Calculated properties

At the optB88-vdW level, HfTiMo2Si4 (C2/m) shows a mean density of states in a window of roughly ±0.2 eV centred on E_F of 0.280 states/eV per atom.
At the DFT-LDA level, a sheet of Y2GeI2 (R-3m) (layer count 3) (remark: doubtful: the gap is so narrow that the bands may be crossed or inverted) shows a computed electronic band gap of 0.05 eV.
According to DFT (PBEsol), SrCa4La3 (Im-3m) has a V/N of 39.1 A^3/atom.
According to EAM (force field), Co2Cu2Al (I4/mmm) has a bulk modulus B of 94 GPa.
At the DFT (PBE) level, a sheet of HfSnSe2Te2 (P2/m) (2 layers) (remark: doubtful: the k-mesh, or the interpolation on it, may be too coarse) shows a mean density of states in a window of roughly ±0.2 eV centred on E_F of 0.338 states/eV per atom.
According to SevenNet-0+D3(BJ) (machine-learned potential), Mo4S3Se2Te3 (Cm) has a VRH shear modulus G of 15.86 GPa and a Hill-averaged Young's modulus of 43.02 GPa.
According to PBE+D3(BJ), a sheet of Pt2S2SeTe (P3m1) (3 layers) (remark: doubtful) has a work function Φ of 5.75 eV.
At the AM05 level, a neutral W vacancy defect (VW) (site 1 of 2) in TaW2Mo2N5 (P3m1) (pure-element reservoirs, 40-atom supercell) (remark: doubtful: it includes the strain energy of another functional's geometry) shows a ΔE_f of -0.90 eV.
At the GFN1-xTB (tight binding) level, a neutral C vacancy defect (VC) (site 5 of 6) in SnSi7C6Ge2 (Pm) (32 atoms per supercell) shows a mean density of states in a window of roughly ±0.4 eV centred on E_F of 0.109 states/eV per atom.
At the DFT-LDA level, the α-Sc(0001) surface (20.3 Å thick film) shows a γ_surf of 1.45 J/m2.
At the DFT (PBE) level, Sc3CuS3TeSe (P-6) shows a harmonic average of the effective mass of holes over crystal directions of 0.792 m_e, a VRH shear modulus G of 4.06 GPa, a Hill-averaged Young's modulus of 11.79 GPa, a Γ-point frequency of the computational cell's topmost phonon branch of 370.9 cm-1, an energy relative to the composition-weighted average of Sc3CuS3Se2 and Sc3CuS3Te2 in their P-62m forms of -3.448 meV per atom and a polycrystalline Poisson's ratio ν (Hill average) of 0.452.
At the MACE-MPA-0 (machine-learned potential) level, Sn2Si2GeC3 (Fmm2) shows a formation energy per atom of 0.39 eV per atom.
At the PET-OMat-S (machine-learned potential) level, Mo3Co3Sn2Si2 (Pm) shows a bulk modulus B of 153 GPa.
According to DFT (PBE), an Al-on-Si substitution (AlSi) (site 2 of 4) in SiO2 (C2) (12.5% Al doping) has a unit-cell edge length a of 7.749 angstrom, a unit-cell edge length b of 12.21 angstrom, a unit cell dimension c of 4.994 angstrom, an average distance from the dopant site to its 4 nearest neighbors of 1.744 angstrom and a change in cell volume per atom of 2.756 %.
According to PET-OMat-S (machine-learned potential), In3PAs2 (Imm2) has a V/N of 28.5 A^3/atom.
According to MACE-MPA-0 (machine-learned potential), the Pb2SnSe3(11-20) surface (P-3m1) (8.6 Å thick film) has a γ_surf of 0.19 J/m2.
According to GLLB-SC, a sheet of ordered W0.5Mo0.5Se2 (Pmma) (1-layer) (remark: doubtful) has an average electron effective mass of 0.48 m_e.
According to DFT (PBEsol), a sheet of NbMoS2Se2 (remark: doubtful) has a mean density of states in a window of roughly ±0.4 eV centred on E_F of 0.499 states/eV per atom.
At the DFT (PBE) level, PdAu2Cu5 (P4/mmm) shows a bulk modulus B of 145 GPa.
According to DFT (PBE), the TiTaSi2(100) surface (Immm) (5.3 Å thick film) has a computed electronic band gap of 0.00 eV.
At the MACE-MPA-0 (machine-learned potential) level, Zr3Ti4PdSi8 (Pm) shows a formation energy per atom of -0.72 eV per atom.
According to DFT (PBE), a neutral Si-on-Ge antisite (SiGe) in GeSi2N4 (I-42d) (pure-element reservoirs, 28-atom supercell) has a ΔE_f of -2.27 eV.
At the PBE+D3(BJ) level, Ga3Se2S (Cm) shows a computed electronic band gap of 1.00 eV.
According to rev-vdW-DF2, a neutral Sn vacancy in SnGeO2 (P4/nmm) (32-atom cell) has an average outward displacement of the defect's nearest neighbors of 0.183 angstrom and a largest atomic shift in the host crystal of 0.183 angstrom.